DFT results

With rev-vdW-DF2//r2SCAN+rVV10, we obtain for the ligand transfer F* + Al(CH3)2(OCH3) → OCH3* + AlF(CH3)2, which hands OCH3 to a top Si atom (originally bonded to 3 O and 1 F) on crystalline SiO₂ in the α-cristobalite form, (101) face, with 4.9 F atoms/nm² (1.63 nm² cell) (remark: not checked against measurements) an E_ads of the reactant prior to reaction (more negative = stronger binding) of -1.02 eV and an overall reaction energy, separated reactants to separated products of -0.35 eV.